Calculated properties

crystal & symmetry & case & functional & remark & result \\
\hline
hydroxylated (-111) face of monoclinic-phase ZrO2 bearing 4.5 bridging OH groups per square nanometer & - & Cl atom (bonded to Cl, and to O and Zr of the surface) of intact adsorbed Cl2, adsorbed at a surface density of 0.75 × 10¹⁴ per cm² & HSE06 ΔSCF on r2SCAN+rVV10 geometries & not checked against measurements; at best metastable, as a reacted form is lower; a bond of the surface opens; less sure, as electrons probably drifted into a level that the hole pulls down & Cl 2p3/2 binding energy shift relative to Cl bonded to Cl in gas-phase Cl2 -2.42 eV \\
S substituting for Co at the Σ11 (113)[1-10] symmetric tilt grain boundary in fluorite CoSi2 & - & one solute atom per 0.94 nm² & DFT-PBEsol & not checked against measurements; the solute relaxes over 1 Å off that site & solute binding energy at the most stable site relative to a substitutional site in bulk CoSi2, negative if bound -0.64 eV \\
an Al vacancy near the interface of Al2O3 on Al0.25Ga0.75N(0001) & - & 3.4 Å into the Al0.25Ga0.75N from interface 1, the Ga face, (0001), of Al0.25Ga0.75N against Al2O3, at a site bonded to 4 N & hybrid DFT (HSE06) & one site in one model & total spin moment in charge state -2 1 μB; smallest N-N interatomic distance across the vacant site (charge state -2) 3.53 angstrom; maximum Hirshfeld spin moment on a single atom (N), charge state -2 0.76 μB \\
diamond cubic Si & Fd-3m & Au on Si's site next to Sn on Si's site, charge 0, spin 1/2, about Cs symmetry, nucleus: Sn with 3 Si at 2.54 to 2.55 Å and 1 Au at 2.67 Å, part of the defect, 3.83 Å from the atom with the most spin & hybrid DFT (HSE06) & the isotropic part lacks core polarization & principal ¹¹⁹Sn hyperfine coupling constant of smallest magnitude 52.8 MHz; intermediate-magnitude principal value of the ¹¹⁹Sn hyperfine tensor 55.9 MHz; tin-119 hyperfine tensor eigenvalue with the largest absolute value 89.5 MHz \\
vapor-phase addition of N2H4 to the tungsten complex W((CH3)3CN)2(N(CH3)2)2 to form W((CH3)3CNH)((CH3)3CN)(N(CH3)2)2(NH2NH) & - & - & ωB97X-D3(BJ) & - & H–N distance in the product (broken bond) 4.07 angstrom; H-N Mayer BO (cleaved bond, product) 0.00; newly formed W–N bond distance in the product 2.03 angstrom; product Mayer bond order for the newly created W–N bond 1.06; newly formed H–N bond distance in the product 1.01 angstrom; product Mayer bond order for the newly created H–N bond 0.93 \\
low-cristobalite SiO2(101) (single-silanol coverage: 4.9 nm⁻²) & - & band of the O-H stretch of hydrogen-bonded OH bonded to Si (mixed with the antisymmetric C-H stretch of CH3 bonded to N; C-H stretch of CH3 bonded to N; the lower in wavenumber of 2 such; one mode per cell) at the reacting site after the step O-H* + Mo(NMe2)4 → O-Mo(NMe2)3* + HNMe2, supercell cross-section 1.6 nm² & DFT-PBEsol & the product may have lower forms & average bond length for the stretching mode 1.037 angstrom \\
unsupported (110) nanosheet of 4 cation layers taken from the Pbcn polymorph of TiO2 (isostructural with α-PbO2) & - & 2 adsorbed HF per face per 35 Å² surface unit cell, indices based on a 4.5 × 5.5 × 4.9 Å unit cell & r2SCAN+rVV10 & not checked against measurements & mean F–cation distance for F atoms bonded to 1 cation at the surface 1.79 angstrom; mean Bader charge on surface fluorine atoms coordinated to 1 cation -0.64 e; mean surface M–(μ_3-O) bond distance 1.97 angstrom; average Bader charge of surface O_3c -1.17 e; mean cation–OH bond distance for 2-fold coordinated OH at the surface 2.01 angstrom; average Bader charge of surface OH bonded to 2 cations -0.59 e \\
NiSi & Pnma & free-standing 2.04 nm diameter [010] nanowire, 92 atoms per repeat, as Ni46Si46 & DFT (r2SCAN) & - & mean relative bond-length change Δd/d0 on relaxing the ideal bulk-truncated structure -0.8 %; maximum wire width measured from nucleus to nucleus 19.6 angstrom \\
wurtzite InN & P63mc, No. 186 & point defect Ti_In, defect charge +1, concentration 1e20 cm⁻³, carrier-phonon scattering not included & HSE06 (partly with r2SCAN force constants) + T-matrix and Boltzmann transport & the same calculation in r2SCAN missed its lab check on dopants that give free carriers; the defect's scattering is probably a little low; from a small supercell, whose images affect the defect strongly & average inverse phonon lifetime due to defects at 0.5 THz 0.0083 ns⁻¹; average inverse phonon lifetime due to defects at 1 THz 0.14 ns⁻¹; average inverse phonon lifetime due to defects at 1.5 THz 0.81 ns⁻¹; average inverse phonon lifetime due to defects at 2 THz 2.9 ns⁻¹; average inverse phonon lifetime due to defects at 3 THz 25 ns⁻¹; average inverse phonon lifetime due to defects at 4 THz 51 ns⁻¹ \\
monoclinic HfO2 & P21/c & Ba on Hf's site next to Ta on Hf's site, charge 0, spin 1/2, about C1 symmetry, nucleus: Hf with 7 O at 1.97 to 2.45 Å, 2.27 Å from the atom with the most spin & DD-PBE0 on HSE06 geometries & this charge is never the stable one & spin density integrated over the atom's Voronoi cell -0.013 electrons \\
chlorine incorporated in place of oxygen in the amorphous InGaZnO4 network & - & O site with Ga–O = 1.86 Å, Zn–O = 1.97 Å and In–O = 2.21 Å before defect formation & hybrid DFT (HSE06) & a learned potential made the glass; not checked against measurements; one site in one model; includes a lasting rearrangement of the glass & Fermi level, counted upwards from the conduction band minimum, at which the ion takes two electrons and parts into a neutral O vacancy and a distant ion (charge +1) 0.43 eV \\
sphalerite-type GaN with Cr occupying 16.7% of the cation sublattice & - & unstressed, disorder represented by a single Ga40Cr8N48 quasirandom cell & r2SCAN+rVV10 & - & V per cation 22.70 Å^3; M_tot per cell (spin only, FM start) 24 μB \\
gas-phase reaction HfCpCl3 + B(OH)(OSiH3)2 → Hf(OB(OSiH3)2)Cl3 + CpH & - & second reactant: a molecular model of boron's hydroxyl; surface modeled: silica & PW6B95-D3(BJ)//ωB97X-D3(BJ) & not checked against measurements; the new group bends back onto the metal, which a surface may not allow & ΔHr(T = 298 K) 24.7 kJ mol⁻¹ \\
CNC(CH3)NC* + O* -> CNC(CH2)NC* + OH* on Ni (111) & - & - & optB88-vdW//rev-vdW-DF2 & not checked against measurements & reaction energy with each species adsorbed separately 0.84 eV \\
cubic RuSi & Pm-3m, No. 221 & point defect Cr_Si, element-rich limits at μi = μi(pure element) or where a vacancy formation energy reaches zero, other compounds neglected & DFT (r2SCAN) & not checked against measurements & dissolution energy of Cr from bulk Cr (Ru-rich) 0.30 eV; dissolution energy of Cr from bulk Cr (Si-rich) 0.56 eV \\
zinc-blende GaP & F-43m & vacancy of P next to interstitial H, charge +1, spin 1/2, about Cs symmetry, nucleus: Ga with 3 P at 2.31 to 2.32 Å, 4.03 Å from the atom with the most spin, mean of 2 alike & PBEsol on HSE06 geometries & this charge is never the stable one; the isotropic part lacks core polarization & isotropic hyperfine parameter a(⁶⁹Ga) 66.9 MHz; axial hyperfine coupling constant b of ⁶⁹Ga (with A∥ = a + 2b) 18.5 MHz \\
Al- and Ta-codoped o-HfO2 (Pca2₁), Al at 6.25% and Ta at 6.25% of the cation sublattice & - & epitaxially strained to the (001) plane of the polar phase at 0% biaxial strain, in its own lowest-energy orientation, single Hf28Al2Ta2O64 SQS & r2SCAN+rVV10 & - & V per cation 32.71 Å^3; mean of the two in-plane normal stresses (positive in tension) 0.0 GPa \\
a-InGaO (In:Ga = 2:1) & - & O atom (bonded to 3 In and 1 Ga; 2.65 Å from the defect) at an O vacancy holding one H (charge -1; as H on metal; the missing O was bonded to 2 In and 1 Ga; nearest metals In at 1.6 Å, Ga at 1.8 Å, In at 2.2 Å, In at 3.5 Å and In at 3.5 Å) & HSE06 on r2SCAN geometries & such values missed their lab check; a learned potential made the glass; it may ionize in a larger cell; metals trap two of the electrons, and in HSE06 such forms are almost never as stable as charge +1 & ¹⁷O quadrupolar coupling constant C_Q 2.33 MHz \\
tetragonal (P42/nmc) Hf0.5Zr0.5O2 with N on 3.12% of the anion sites and compensating vacancies on 1.56% of the O sites & - & clamped to the polar phase's (001) plane at -2% biaxial strain, in its own lowest orientation, one quasi-random Hf16Zr16O61N2 cell & HSE06 on r2SCAN+rVV10 geometries & the same calculation in r2SCAN+rVV10 missed its lab check & relative energy (polar Pca2_1 film = 0) 22.7 meV per formula unit \\
cubic NiSi2 & Fm-3m, No. 225 & point defect La_Ni & DFT (r2SCAN) & - & La Bader charge 1.24 e; local magnetic moment on La 0 μB; relaxation volume 27.1 Å^3; shortest lanthanum-silicon distance 2.81 angstrom; shortest lanthanum-nickel distance 2.96 angstrom \\
reaction Mo((CH3)3CNH)((CH3)3CN)N* → Mo((CH3)3CN)2N* + H* on Mo/N-terminated β-Mo2N(001) & - & - & rev-vdW-DF2 & this method puts whole depositions too far uphill; the program warned about an electronic state & reaction energy with each species adsorbed separately 0.06 eV \\
4H-SiC & - & Be_Si–Mg_Si complex, ground-state configuration in each charge state & hybrid DFT (HSE06) & the spin is unsure; not checked against measurements & P_min (q = -1, EF at VBM), lowest principal value of the elastic dipole tensor Pij (P > 0 for expansion) -4.2 eV; elastic dipole P_mid (intermediate eigenvalue, positive for outward expansion of the crystal), charge -1, EF = VBM 9.8 eV; largest principal elastic dipole component, q = -1, Fermi level referenced to and set at the VBM (positive sign for lattice dilation) 18.7 eV \\
non-crystalline In–Ga–Zn oxide with [In]:[Ga]:[Zn] = 4:1:1 & - & O atom (bonded to 4 In at 2.10 to 2.22 Å), quenched sample no. 5, free of defects & LAK on r2SCAN geometries & such values missed their lab check; a learned potential made the glass & ¹⁷O quadrupolar coupling constant C_Q -1.75 MHz \\
bixbyite Y2O3 & - & point defect Co_Y, Y site surrounded by 6 O atoms averaging 2.28 Å away, m_tot(q = -1) = 3 μB, m_tot(q = -2) = 2 μB, q = -1 not in its ground-state configuration & DFT (r2SCAN) & one vibration describes it poorly; from an extrapolated curve; such values missed their lab check & Huang–Rhys factor for lattice relaxation after the charge-state change -1 → -2, evaluated in charge state -2 66 \\
an isolated pair of neutral La and Re atoms & - & lowest electronic state found, classical scattering by the repulsive part of the potential, by centre-of-mass energy & scalar-relativistic PBE0 & not checked against measurements & cross section for momentum transfer at an energy of 100 eV 5.38 Å²; cross section for momentum transfer at an energy of 300 eV 3.69 Å²; cross section for momentum transfer at an energy of 1000 eV 2.19 Å²; cross section for momentum transfer at an energy of 3000 eV 1.24 Å² \\
zinc-blende BP & - & point defect H_P, q = +2, H displaced from the lattice site after relaxation & DFT-PBEsol & from a small supercell, whose images affect the defect strongly & smallest eigenvalue of the on-site force-constant matrix of H 2.0 eV/Å²; on-site IFC of H (intermediate axis) 2.0 eV/Å²; on-site spring constant k_max of hydrogen in the direction of greatest stiffness 14.1 eV/Å² \\
bare Ta(110) surface & - & ordered monolayer of the carboxylic acid C12H22O2 (R-COOH → RCOO* + ½ H2, R = undec-10-enyl), 3.72 molecules/nm², 2 per cell & rev-vdW-DF2 & not checked against measurements & WF of the uncoated surface 5.06 eV \\
AlAs & F-43m & interstitial Cu at the As core of the 90° Shockley partial, Burgers vector 1/6⟨112⟩, line along ⟨110⟩, glide plane (111), core structure: glide set, with the double-period reconstruction, one defect per 16.1 Å of line & DFT (r2SCAN) & this method missed its lab check in Si; includes the potential of a charged line, which depends on the cell & binding energy to the dislocation (positive = attractive) for a mid-gap Fermi level, charge state -1 at the core and +1 in the bulk 0.92 eV; segregation energy to the dislocation for charge state +1, sign chosen so that positive means attraction -0.14 eV; segregation energy to the dislocation for charge state -1, sign chosen so that positive means attraction 2.71 eV \\
Ni solute atom in the Σ7 (321)/[-111] symmetric tilt GB in face-centred cubic Rh & - & A = 0.81 nm² per solute & DFT-PBEsol & the same calculation in r2SCAN missed its lab check & energy change on moving the solute from a substitutional site in bulk Rh to the most stable segregation site -0.33 eV \\
clean NiAl(110) surface & - & ordered monolayer of the carboxylic acid C7HF5O2 (R-COOH → RCOO* + ½ H2, R = pentafluorophenyl), 4.33 molecules/nm², 2 per cell & optB88-vdW on rev-vdW-DF2 geometries & not checked against measurements; noisy by about 0.05 eV & WF of the uncoated surface 4.88 eV \\
HF-mediated Si–O bond hydrolysis in Si(OH)2F–OSi(OH)3 (SiO2 cluster model) in water & - & 3 additional explicit water molecules, 1 M etchant, associative pathway, not the lowest path found & PBE0-D3(BJ)/SMD//B3LYP-D4 & this method missed its lab check & activation free energy at 25 °C (largest rise from the reactants or any earlier minimum) 63.8 kJ mol⁻¹ \\
reactant complex of the gas-phase abstraction Pt(MeCp)(CH3)3 + O → Pt(MeCp)(CH2)(CH3)2 + OH & - & multiplicity = 3 & PW6B95-D3(BJ)//ωB97X-D3(BJ) & not checked against measurements & enthalpy relative to the separated reactants at 298 K -52.0 kJ mol⁻¹ \\